Task: estimate the r²SCAN result for a tetragonal Nd1 Ni2 Si2(105) slab in I4/mmm (no spin).
Answer: vacuum work function 3.68 eV